Computed values

When PtNb2Se6 in C2/m is calculated with r²SCAN+D3(BJ), the ΔEf is -0.8 eV per atom.

We ran optB88-vdW on La3Ni3Ge2 in Cmcm (remark: doubtful: it includes the strain energy of another functional's geometry) and found that its ΔEf is -0.5 eV per atom.